{"compound": "Nb8Ge", "space_group": "Fmmm", "system": "(100) surface, 9.2 Å film", "method": "HISS", "WF [eV]": 4.41}
{"compound": "Ag3In", "space_group": "Pmmn", "system": "(001) surface, 15.3 Å film", "method": "TM", "WF [eV]": 4.28}